Computed values

| crystal | space group | functional | result |
|---|---|---|---|
| AgSb4 | P21/c | r²SCAN+rVV10 | ε′(633 nm) 11; imaginary part of the dielectric function at 633 nm 21 |
| Ce8CrS17 | C2/m | DFT-r2SCAN | formation enthalpy -1.99 eV/atom |
| Fe2SbS3 | Pm | DFT-r2SCAN | electric field gradient V_zz at Sb -29.8 ×10²¹ V/m²; quadrupole asymmetry parameter for antimony 0.90; Sb NQCC (absolute value) 391 MHz; highest NQR transition frequency for Sb 105 MHz |
| CaTeO3 | P21/c | r²SCAN shifted to the HSE06 gap | long-wavelength index of refraction 1.85; electronic contribution to the dielectric constant 3.43; real refractive index (589 nm) 1.89; optical anisotropy Δn in the long-wavelength limit 0.078; optical birefringence at 589 nm 0.087; Abbe number V_d 29 |
| FeMnSc2Ge2C | Cm | DFT-r2SCAN | plasma energy 2.02 eV; root mean square (RMS) electron velocity on the Fermi surface 2.47 ×10⁵ m/s; ρ·λ 31.1 ×10⁻¹⁶ Ω m²; smallest principal plasma frequency 1.53 eV; highest plasma frequency ω_p in any direction 2.57 eV; resistivity–mean free path product along the best axis 19.9 ×10⁻¹⁶ Ω m² |
| MnIBr | P21/c | r²SCAN+U+rVV10 | hole effective mass along c 1.2 m_e; m_h* along b 1.9 m_e |
| C4H8BF4N5 | P-1 | r²SCAN+rVV10 | electric field gradient V_zz at B 0.148 ×10²¹ V/m²; quadrupole asymmetry parameter for boron 0.85; B NQCC (absolute value) 0.145 MHz; highest NQR transition frequency for B 0.081 MHz |
| Ir5Zr3 | Cmmm | DFT-r2SCAN | L* 78; CIELAB red-green coordinate a* 0.00; CIELAB b* 2; CIELAB chroma C* 2 |
| Li2BeBr4 | I-42m | DFT-HSE06 | calculated minimum vertical gap between the valence and conduction bands 6.25 eV; calculated electronic band gap E_g with SOC included 6.13 eV; calculated smallest same-k valence-to-conduction gap with SOC 6.13 eV |
| Pt6Rh5W | Immm | DFT-r2SCAN | W-5d N(E_F) per eV per W atom 0.47; Rh-4d N(E_F) per eV per Rh atom 1.46; Pt-5d N(E_F) per eV per Pt atom 0.94 |
| Ba2TaO5 | Pnma | DFT-r2SCAN | electron DOS mass m_de 4.6 m_e; N_C (300 K) 2.5e+20 cm⁻³; splitting between the lowest CB and the next like-spin CB 0.00 eV; separation between the spin-up and spin-down conduction band minima 3.99 eV; m_h 3.7 m_e; hole DOS mass m_dh 3.7 m_e |
| CoZr3Si2 | Pnma | DFT-r2SCAN | N(E_F) 0.54 per eV per atom |
| Ba2MgZn4Sn3 | P-4m2 | DFT-r2SCAN | Ba-5d N(E_F) per eV per Ba atom 0.48; Zn-3d N(E_F) per eV per Zn atom 0.008; Sn-5s N(E_F) per eV per Sn atom 0.023; Sn-5p N(E_F) per eV per Sn atom 0.35 |
| Zn5Ni6Ta | Cmmm | DFT-r2SCAN | avg. Bader charge (Ta) 1.24 e; avg. Bader charge (Ni) -0.36 e; avg. Bader charge (Zn) 0.18 e |
| FeK3O4 | Pnma | r²SCAN+U | average spin moment per Fe atom including induced moments 3 μB |
| VNb3Ba4O12 | Im-3m | r²SCAN+U | elastic modulus c11 298 GPa; elastic modulus c12 88.7 GPa; elastic modulus c44 93.7 GPa |
| PbBrCl | R-3m | r²SCAN+rVV10 | Cl 3p-band center vs. VBM (occupied states) -2.04 eV |
| VCs2IBr5 | I4mm | r²SCAN+U+rVV10 | electron effective mass m* 2.10 m_e |
| Pd2YLa | Amm2 | DFT-r2SCAN | plasma energy 4.19 eV; root mean square (RMS) electron velocity on the Fermi surface 5.11 ×10⁵ m/s; ρ·λ 14.8 ×10⁻¹⁶ Ω m²; smallest principal plasma frequency 3.39 eV; highest plasma frequency ω_p in any direction 4.72 eV; resistivity–mean free path product along the best axis 11.8 ×10⁻¹⁶ Ω m² |
| DyPSeS3 | P-1 | r²SCAN+rVV10 shifted to the HSE06 gap | refractive index n for 589 nm light polarised at 23° to the c axis 2.35; refractive index at 589 nm in a direction 32° from the b axis 2.50; real part of the refractive index at 589 nm with the electric field 18° off the a axis 2.56 |
| Mg2SnBi | P1 | r²SCAN+rVV10 | interband imaginary permittivity ε″ at 3 eV 22; interband imaginary permittivity ε″ at 5 eV 5.8 |
| InMgYS4 | Imma | r²SCAN shifted to the HSE06 gap | calculated optical absorption onset relative to E_g 0.13 eV; lowest photon energy with direct absorption coefficient α_dir ≥ 10 μm⁻¹ 3.71 eV; optical absorption coefficient for vertical transitions at a wavelength of 589 nm 1.7 per μm; ideal PCE at 0.5 μm absorber thickness (direct transitions only) 21.3 % |
| GaIn2Na3O6 | C2/m | DFT-r2SCAN | electron effective mass m* 0.31 m_e |
| BiBa6Se4 | Cmcm | r²SCAN+rVV10 | Ba 5p electron count per atom (filled states) 6.0; centre of gravity of the occupied Ba 5p states with respect to the Fermi energy -14.38 eV; Bi 6s electron count per atom (filled states) 1.8; centre of gravity of the occupied Bi 6s states with respect to the Fermi energy -10.13 eV; Bi 6p electron count per atom (filled states) 4.9; centre of gravity of the occupied Bi 6p states with respect to the Fermi energy -1.64 eV |